DFT results

double perovskite Ba2ScSbO6
functional: DFT (PBEsol)
ΔEf: -2.78 eV/atom

In3Al2N3Sb2 [R3m]
functional: DFT-LDA
remark: doubtful: it includes the strain energy of another functional's geometry
ΔEf: -0.28 eV/atom